We ran r2SCAN meta-GGA on tetragonal YInF6 [P4/mmm] (-1.5% (110) biaxial strain) and found that its me* is 0.59 mₑ. When rhombohedral ordered HgS0.5Se0.5 [R-3m] (constrained to the Pb2SSe lattice) is calculated with DFT (PBE), the mean density of states in a window of roughly ±0.2 eV centred on EF is 0.614 states/eV per atom, the average Fermi velocity is 3.981 10⁵ m/s, the C11 is 26.79 GPa, the C12 is 13.75 GPa, the C13 is 3.82 GPa and the C33 is 36.77 GPa. When a two-dimensional (2D) nanosheet of GST-124 (GeSb2Te4) is calculated with r²SCAN+rVV10, the calculated lowest direct bandgap is 0.631 eV. When ZrHfO4 [P21] is calculated with TPSS, the me* is 1.40 mₑ. When monoclinic Ga4Al2P5As [Cm] (+1% (001) biaxial strain) is calculated with r2SCAN meta-GGA, the calculated electronic band gap is 1.6 eV. We ran MACE-MPA-0 (machine-learned potential) on calcite-type scandium orthoborate [R-3c] and found that its arithmetic mean of the Voigt and Reuss shear moduli is 75.63 GPa, its E_VRH is 194.3 GPa, its C11 is 323.0 GPa, its C12 is 126.5 GPa, its C13 is 88.25 GPa and its C33 is 177.0 GPa. When monoclinic ordered W0.25Mo0.75O3 [Pm] (+1.2% uniaxial deformation along [100]) is calculated with rev-vdW-DF2, the mh* (harmonic average over directions) is 1.786 mₑ, the energy difference ΔE with respect to the unstrained lattice is 0.867 meV per atom and the tension-positive uniaxial stress is 1.907 GPa. When Al3PAs2 [P3m1] (+1.2% biaxial strain in the (0001) plane) is calculated with GW (G0W0 from PBE), the calculated electronic band gap is 2.0 eV. When a sheet of In2SeS (+1% uniaxial strain in its plane, at right angles to a shortest lattice vector) is calculated with DFT-LDA (remark: doubtful), the mh* (harmonic average over directions) is 3.096 mₑ. When monoclinic CuGaSSe [Cc] is calculated with PET-OMat-S (machine-learned potential), the arithmetic mean of the Voigt and Reuss shear moduli is 30.95 GPa and the E_VRH is 80.41 GPa. We ran HSE06 hybrid DFT on a two-dimensional (2D) nanosheet of Sn2TiS6 and found that its E_vac − E_CBM is 6.0 eV. We ran DFT (PBE) on tetragonal scandium orthoaluminate (ScAlO3) [I4/mcm] (remark: doubtful) and found that its mh* (harmonic average over directions) is 1.107 mₑ.